Computed values

| formula | space group | system | functional | remark | result |
|---|---|---|---|---|---|
| Nb<sub>4</sub>Mn<sub>5</sub>Al intermetallic | No. 123 | (110) face, 6.4 Å film | HSE06 | doubtful | work function Φ 4.44 eV |
| Mg<sub>2</sub>Ga intermetallic | No. 189 | - | r2SCAN | - | average DOS within approximately ±0.4 eV of the Fermi level 0.384 states/eV per atom |
| InSb<sub>3</sub>Se<sub>2</sub>Te<sub>4</sub> | No. 6 | - | r²SCAN+D3(BJ) | doubtful | directionally averaged hole effective mass (harmonic mean) 0.235 m_0 |
| CaPd<sub>2</sub>Au<sub>4</sub> intermetallic | No. 139 | - | PBEsol+DMFT | - | max. long-lived d moment (PM state) 0.017 Bohr magnetons; instantaneous d-shell moment (maximum over sites) 0.617 Bohr magnetons; m*/m<sub>band</sub> 1.018 |